Mg$_{2}$Zr$_{3}$Pd$_{3}$ in P6$_{3}$/mcm, no. 193 by r2SCAN meta-GGA -> stiffness coefficient c$_{11}$ 142 GPa, stiffness coefficient c$_{12}$ 124 GPa, stiffness coefficient c$_{13}$ 84.5 GPa, stiffness coefficient c$_{33}$ 155 GPa, stiffness coefficient c$_{44}$ 40.2 GPa
Pu(TeO3)2 in P21/c by r2SCAN meta-GGA -> stiffness coefficient c$_{44}$ 34.5 GPa, stiffness coefficient c$_{55}$ 25.7 GPa, stiffness coefficient c$_{66}$ 24.9 GPa, stiffness coefficient c$_{15}$ 3.6 GPa, stiffness coefficient c$_{25}$ 3.7 GPa, stiffness coefficient c$_{35}$ -0.7 GPa
Y$_{4}$AgGa$_{3}$ in P4/mmm, no. 123 by r2SCAN meta-GGA -> stiffness coefficient c$_{11}$ 127 GPa, stiffness coefficient c$_{12}$ 28.6 GPa, stiffness coefficient c$_{13}$ 56.8 GPa, stiffness coefficient c$_{33}$ 104 GPa, stiffness coefficient c$_{44}$ 51.1 GPa, stiffness coefficient c$_{66}$ 26.5 GPa
Cu$_{2}$RhSe$_{4}$ in P2/m, no. 10 by r2SCAN meta-GGA -> stiffness coefficient c$_{46}$ 13.2 GPa